DFT results

formula	case	theory	remark	result
vacant O site in amorphous In–Ga–Zn oxide (In:Ga:Zn = 2:1:3)	electron chemical potential at the CBM, ½O2 as the reservoir	DD-PBE0	a learned potential made the glass; not checked against measurements	formation energy spread (1σ) over sites at charge +2 0.77 eV
an O vacancy in amorphous In-Sn oxide (In:Sn = 5:1)	Fermi level at the conduction band minimum, against ½O2	HSE06 (relaxed in HSE06)	a learned potential made the glass; not checked against measurements	formation energy spread (1σ) over sites at charge +2 0.67 eV
one H sitting in an O vacancy of amorphous In-Ta oxide having In:Ta = 5:1	Fermi level at the conduction-band minimum, relative to ½O2 and ½H2	HSE06 (relaxed in HSE06)	a learned potential made the glass; not checked against measurements; single trapped electrons weren't searched, and may be lower in hybrids	formation energy spread (1σ) over sites at charge +1 0.52 eV
Cl_O defect in a-Ga-Zn-O (Ga/Zn = 1/2)	Fermi level at the conduction-band minimum, relative to ½Cl2 and ½O2	HSE06 (relaxed in HSE06)	a learned potential made the glass; not checked against measurements; some of its traps are shallow in r2SCAN, and may ionise in a larger cell	formation energy spread (1σ) over sites at charge -1 0.58 eV
interstitial H in amorphous In-Sn-Zn-O with an In:Sn:Zn atomic ratio of 4:1:1	electron chemical potential at the CBM, ½H2 as the reservoir	r2SCAN meta-GGA	a learned potential made the glass; not checked against measurements	formation energy spread (1σ) over sites at charge +1 0.25 eV; standard deviation of the formation energy over sites in charge state -1 (only hydride configurations counted for charge -1) 0.35 eV
interstitial H in amorphous In-Hf-Zn oxide (In:Hf:Zn = 3:1:2)	Fermi level at the conduction band minimum, against ½H2	r2SCAN meta-GGA	a learned potential made the glass; not checked against measurements	formation energy spread (1σ) over sites at charge +1 0.27 eV; standard deviation of the formation energy over sites in charge state -1 (only hydride configurations counted for charge -1) 0.32 eV
interstitial H in amorphous Al-Sn-Zn oxide (Al:Sn:Zn = 1:2:4)	Fermi level at the conduction band minimum, against ½H2	r2SCAN meta-GGA	a learned potential made the glass; not checked against measurements; some of its traps are shallow in r2SCAN, and may ionise in a larger cell	formation energy spread (1σ) over sites at charge -1 0.36 eV